compound, space group, case, method, remark, result
Au₂PdSn, "Fm3̄m, no. 225", -, MS2, -, average DOS within approximately ±0.2 eV of the Fermi level 0.408 states/eV per atom; Fermi-surface average of vF 8.636 10⁵ m/s
TiMo₂Si₆, "C222, no. 21", shear strain of +1.5% between the [010] and [001] directions, LDA, -, average DOS within approximately ±0.2 eV of the Fermi level 0.371 states/eV per atom; ΔE vs. the undeformed cell 1.422 meV/atom; shear component of the stress tensor 2.287 GPa
Zr₆FeTe₂, "P6̄2m, no. 189", +3% equibiaxial strain in (0001), GGA-PBEsol, -, average DOS within approximately ±0.2 eV of the Fermi level 0.731 states/eV per atom
MgGePBi, "R3m, no. 160", "uniaxial ε_[11̄00] = +1.6%, ε⊥ = 0", PBE+D3(BJ), doubtful, average DOS within approximately ±0.2 eV of the Fermi level 0.248 states/eV per atom